Simulation summary

Within LDA, calcium manganite (CaMnO$_{3}$) in Pm$\bar{3}$m, no. 221 (at a pressure of 2.5 GPa) is found to have a largest local spin magnetic moment μ$_{spin}$ of 2.102 μ_B. Experimentally, CaMnO3 (perovskite, Pnma) at ambient pressure has an ordered moment of 2.7 μB (for Mn, 97% of Mn as Mn4+). Cd$_{2}$SeTe in R$\bar{3}$m, no. 166 was studied in LDA (VWN), where its N(E) within ~0.2 eV of E$_{F}$ equals 0.338 states/eV per atom and its average Fermi velocity equals 4.826 10⁵ m/s. Within PBE, In$_{2}$PAs in P3m1, no. 156 (remark: without LO-TO splitting) is found to have a highest optical phonon frequency at Γ of 288 1/cm. Within GW (G0W0@PBEsol), GeC in P3m1 (-4.5% biaxial strain in the (0001) plane) is found to have a calculated energy band gap of 2.31 eV. ScMg$_{3}$ in Pm$\bar{3}$m, no. 221 was studied in PBE, where its volume equals 22.9 A^3/atom. Within PBEsol, TaVCo$_{2}$ in P4/mmm, no. 123 is found to have a N(E) within ~0.2 eV of E$_{F}$ of 1.038 states/eV per atom, an average Fermi velocity of 2.513 10⁵ m/s, a spin polarization near the Fermi level of 21.20 % and a largest local spin magnetic moment μ$_{spin}$ of 0.313 μ_B. Rb$_{2}$Ag$_{2}$Ti$_{2}$PN$_{3}$ in Fmm2, no. 42 was studied in PW91, where its m$_{e}$* equals 0.45 m₀. Within PBE, GaAlAsSb in R3m, no. 160 is found to have a calculated energy band gap of 0.23 eV.